LiSnSbSe3 (P3m1, No. 156) was studied in r2SCAN+rVV10, where its magnetic moment equals 0.0 μB per atom.
NdVO4 (I41/amd) was studied in r²SCAN, where its density equals 4.93 g/cm³ and its energy above competing phases equals -251 meV/atom.
A (110)-oriented surface of CaV3O6 (Immm, No. 71) was studied in the study of adsorption in HSE06 (starting from r2SCAN's structures), where its adsorption energy of H by HSE06 equals 0.87 eV.
Within r²SCAN, Sr3LaV3O10 (P4/mmm) is found to have a shear modulus of 96 GPa and a Young's modulus of 245 GPa.
DyBeGe (P-6m2) was studied in r²SCAN, where its density equals 7.58 g/cm³, its energy above competing phases equals -68 meV/atom and its states at Fermi level equals 0.39 per eV per atom.
FeCo5 (P-3m1) was studied in r²SCAN, where its magnetic moment equals 2.1 μB per atom.
Within r²SCAN, InPb3Bi (P2_1/m, No. 11) is found to have a phonon-limited resistivity at 300 K along the best direction in r2SCAN of 72.67 μΩ cm, a ratio of the highest to the lowest resistivity by direction in r2SCAN of 1.22, a phonon-limited resistivity at 77 K by Ziman's formula in r2SCAN of 19.77 μΩ cm, a rise of the phonon-limited resistivity with temperature at 300 K in r2SCAN of 0.335 % per K, a Drude lifetime of the electrons at 300 K in r2SCAN of 2.0 fs and a plasma energy in r2SCAN of 5.54 eV.
Within r²SCAN, Zr3GeN (Cmcm, No. 63) is found to have a volume of 17 Å³ per atom.
A neutral O vacancy in Aurivillius-phase SrBi2Ta2O9 (Cmc21) (O-rich) was studied in r²SCAN, where its formation energy equals 3.8 eV.
Within r²SCAN, a dilute Si solute in ZrTi4N (C2/c) is found to have a heat of solution of Si of -1.32 eV, a heat of solution of Si at saturation of 1.15 eV and a change of volume by one atom of Si of -11.0 Å³.
ZnAlON (Pmc2_1, No. 26) was studied in HSE06, where its theoretical least direct gap equals 3.88 eV.
KMg3Ga8 (P3m1, No. 156) (spin polarisation off) was studied in r²SCAN, where its theoretical band gap equals 0.0 eV.
Within G0W0 from r2SCAN, before the exciton, Lu3AlO6 (R-3, No. 148) is found to have a theoretical band gap by G0W0, before the exciton of 6.74 eV.
Pd13B2 (P-1) was studied in r²SCAN, where its magnetic moment equals 0.0 μB per atom.
Within r2SCAN+U+rVV10, CaNi4O8 (R-3m, No. 166) is found to have an elongation of the equilibrium shape of 1, a flatness of the equilibrium shape of 1.07, a mean surface energy of the equilibrium shape of 1.15 J/m², a formation energy of a 5 nm particle of -1.125 eV per atom and a sphericity of the equilibrium shape of 0.90.
B2 MgO was studied in r²SCAN, where its density equals 3.71 g/cm³, its energy above competing phases equals 810 meV/atom and its cohesive energy equals 4.44 eV/atom. Experimentally, MgO (cubic, Fm-3m) has a cohesive energy of 5.17 eV per atom (atomization enthalpy at 298 K, thermochemical cycle). Experimentally, MgO (periclase, Fm-3m) has a density of 3.58 g/cm³ (298 K).
Within HSE06, Ca2TiO4 (P4_122, No. 91) is found to have a magnetic moment of 0.0 μB per atom.
The (11-22) surface of CdS (P63mc) was studied in r²SCAN, where its surface energy equals 0.5 J/m².
Within r2SCAN+rVV10, CaLaMgTaO6 (P2_1, No. 4) is found to have a formation energy of -3.5 eV per atom.
Within r2SCAN+U, GdCu6O8I (Fm-3m, No. 225) is found to have a volume of 13 Å³ per atom.
GaNbO4 (C2/m, No. 12) was studied in r²SCAN, where its density equals 5.03 g/cm³, its energy above competing phases equals -11 meV/atom and its cohesive energy equals 5.97 eV/atom.
Within G0W0 with spin-orbit coupling, Nb2MoO8 (P1, No. 1) is found to have a theoretical band gap of 3.7 eV.
The (111) surface of Sr2ZrO4 (Pbam) (atoms: as cut) was studied in r²SCAN, where its semilocal ionisation energy equals 5.69 eV and its semilocal electron affinity equals 1.62 eV.
Within r2SCAN+rVV10, a (101)-oriented surface of D022 NbAl3 is found to have a work function of 4.5 eV.
Within r²SCAN, Sc10Ga3Sb3 (Pmm2, No. 25) is found to have a volume of 22 Å³ per atom.
N on O's site in O1-NiO2 (P-3m1) was studied in the study of a defect in HSE06 (with r2SCAN+rVV10's lattice and size correction), where its defect's acceptor level by HSE06, above the valence-band top equals 1.53 eV and its defect's deepest level by HSE06, from the nearer band edge equals 0.97 eV.
Ta3Ru4Cu (Im-3m, No. 229) was studied in r²SCAN, where its formation energy equals -0.3 eV per atom.
CoZr15O32 (P1) was studied in PBE0, where its density equals 6.03 g/cm³ and its energy above competing phases equals 72 meV/atom.
Within r²SCAN, a (11-20)-oriented surface of Hf2ZnAl3 (P6_3/mmc, No. 194) is found to have a work function of 4.3 eV.
Within r²SCAN, the (10-1) surface of W11Al4 (P-1) is found to have a surface energy of 2.7 J/m².
The (011) surface of Rb3(SH)S (P21/c) was studied in r2SCAN+rVV10, where its ionization energy equals 2.7 eV.
Within r²SCAN, ScNi4P2 (P4_2/mnm, No. 136) is found to have a volume of 12 Å³ per atom.